Calculated properties

1. orthorhombic Zn5AgCo4 (C2221): PBEsol largest atomic moment 1.28 μB, magnetisation 0.46 T, size of the spin polarisation at Fermi level 0.00 %, lead of parallel spins over the best other order 28 meV per magnetic atom
2. rhombohedral GaFeZn7O10 (R3m): r²SCAN+U largest atomic moment 3.73 μB, magnetisation 0.00 T, lead of parallel spins over the best other order -261 meV per magnetic atom
3. monoclinic Ti5Si2O (C2/m): r2SCAN (remark: the magnetic order is undecided) largest atomic moment 0.52 μB, magnetisation 0.09 T, size of the spin polarisation at Fermi level 1 %, lead of parallel spins over the best other order 0.0 meV per magnetic atom
4. monoclinic VSeF2 (P21): r²SCAN+U+rVV10 (remark: the magnetic order is undecided) largest atomic moment 2.27 μB, magnetisation 0.00 T, lead of parallel spins over the best other order -3 meV per magnetic atom
5. rhombohedral VSc3O6 (R-3): HSE06 largest atomic moment 1.55 μB, magnetisation 0.20 T, lead of parallel spins over the best other order 3 meV per magnetic atom
6. tetragonal Co3MnH (I4mm): r2SCAN largest atomic moment 2.99 μB, magnetisation 2.07 T, size of the spin polarisation at Fermi level 58 %, lead of parallel spins over the best other order 63 meV per magnetic atom
7. cryolite-type sodium hexafluoronickelate(III): r2SCAN (remark: the magnetic order is undecided) largest atomic moment 0.84 μB, magnetisation 0.10 T, lead of parallel spins over the best other order 0.0 meV per magnetic atom
8. triclinic GeIr2O5 (P-1): r2SCAN largest atomic moment 0.29 μB, magnetisation 0.00 T, size of the spin polarisation at Fermi level 0.00 %, lead of parallel spins over the best other order -12 meV per magnetic atom